Crystal & Space group & Case & Functional & Remark & Result \\
\hline
Mg2ZnCdO4 & I-4 & - & DFT-PBEsol & - & effective mass of electrons 0.24 m₀ \\
NbWMoC3 & Cm & - & DFT-r2SCAN & - & E$_{f}$ -0.22 eV atom⁻¹ \\
Sc$_{2}$MgSi$_{2}$ & P4/mbm & lattice fixed to that of Sc$_{2}$AlSi$_{2}$ & DFT-r2SCAN & doubtful & electronic density of states near the Fermi level (within about 0.2 eV) 0.353 states/eV per atom \\
MnHgSeTe & Cm & - & DFT-HSE06 & - & net magnetic moment μ 0.00 μB per atom \\